## bare Pt(111) slab, surface Pt atom (bonded to 9 Pt, and to O of the adsorbate; level with the adsorbate-free surface's top heavy atom; one of 2 alike) beside the adsorbed product of the step OMe* → O* + CH3* (earlier: OMe is adsorbed alone), adsorbed at a surface density of 0.94 × 10¹⁴ per cm²
r²SCAN+rVV10 results
remark: the program warned about the relaxation's electronic state; the product may have lower forms
shortest bond length Pt-Pt: 2.68 Å
longest bond length Pt-Pt: 3.11 Å
bond length Pt-O (to the adsorbate): 2.00 Å